With DFT (r2SCAN), we obtain for cadmium on the gallium site adjacent to the lithium interstitial in GaN a binding energy (positive if they attract) (Cd_Ga(-1) + Li_i(+1) → Cd_Ga–Li_i(0)) of 0.61 eV.
Calculations on a (110)-oriented surface of Rb3MnH5 (space group I4/mcm) (terminated by half a layer of Rb2H2 over Rb) with DFT (r2SCAN) yield an outer atoms move out from slab middle (Rb) of -0.29 Å and an outer atoms move out from slab middle (H) of 0.06 Å.
Calculations on the (10-1) surface of Sr2CaTeO6 (space group P21/c) (ending in O over O, from the bulk band edges) with DFT (r2SCAN) yield an electron affinity of 1.99 eV.
Calculations on carbon on the antimony site in tetragonal Ti<sub>2</sub>Pd<sub>2</sub>AlSb (space group I-42d) with hybrid DFT (HSE06) yield a transition level above valence band (+1/0) of 0.18 eV, a transition level below conduction band (+1/0) of 0.69 eV, a transition level above valence band (0/-1) of 0.40 eV and a transition level below conduction band (0/-1) of 0.46 eV.
Calculations on silver diffusion via vacancies in monoclinic Ag<sub>2</sub>B<sub>2</sub>SeS<sub>3</sub> (space group C2) (ion charge: 1, path: the easiest that leads in all three directions) with r²SCAN on a learned potential's paths yield a migration barrier in all three directions of 0.45 eV.
With r²SCAN+rVV10 with HSE06 band edges, we obtain for Sb vacancy in BiSbTe3 (space group P2/m) (in the growth that favours it most) (remark: further charges may be stable) a formation energy with Fermi level in mid gap of 0.32 eV.
Calculations on orthorhombic ZrCuGe(210) (space group Pnma) (Ge termination above Zr) with DFT (r2SCAN) yield a surface energy of 1.59 J/m².
With hybrid DFT (HSE06), we obtain for Al on Te's site in TeO2 (space group Fdd2) a transition level above valence band (-1/-3) of 3.50 eV and a transition level below conduction band (-1/-3) of 0.90 eV.